First-principles data

Within r2SCAN+rVV10, the etch step (*O)3Si(NH2) + HF(g) + HF(g) → (*O)2SiF(NH2) + *OH + HF(g) (HF breaking the Si-O back bond, with a second HF as the proton's relay) on NH<sub>2</sub>-terminated α-cristobalite SiO<sub>2</sub>(101) at 4.9 NH<sub>2</sub> nm⁻² (1.63 nm² supercell) (remark: this method missed its lab check on barriers; a higher saddle may lie on the way; the surface is metastable, as it has a lower form) is found to have an E<sub>act</sub> (adsorbed reactants → TS) of 1.49 eV, an energy of the transition state with respect to the infinitely separated reactants of -0.04 eV and a reverse barrier from the adsorbed products of 0.27 eV.